Formula	Symmetry	System	Functional	Remark	Result
trigonal Ni₂Cu	P3̄m1	+1.5% (0001) biaxial strain, out-of-plane dimension fixed	DFT-PBEsol	-	net magnetic moment 0.3 μB/atom
trigonal Ag₂CeN₂	P3̄m1	(0001) in-plane biaxial strain of -1.2%	DFT (r2SCAN)	-	strain normal to the (0001) plane 1.830 %
Hf4Ru3Zn	P4/mmm	at 2 GPa	DFT-PBEsol	-	density of states within about 0.2 eV of the Fermi level 0.271 states/eV per atom
monoclinic La₈P₄Se₂S	C2/m	-0.8% [010] uniaxial strain	DFT (r2SCAN)	-	longest distance from La to its first shell of neighbours 3.044 Å; mean transverse strain 0.118 %
trigonal Li₂SrSe₂	P3̄m1	-	MACE-MPA-0+D3(BJ) (machine-learned potential)	-	volume 23 Å³/atom
triclinic C₄H₅N₃O₂	P1	pressurized to 2 GPa	vdW-DF-cx	doubtful	mean electron effective mass 2.98 m_e
monoclinic MnFe₄Pt₃	Pm	(001) in-plane biaxial strain of -1%	DFT-PBEsol	-	volume 12 Å³/atom
monoclinic Sc₃Zn₂Si₄	C2/m	-	DFT (r2SCAN)	-	mean distance from the Zn site to its 3 nearest neighbours 2.385 Å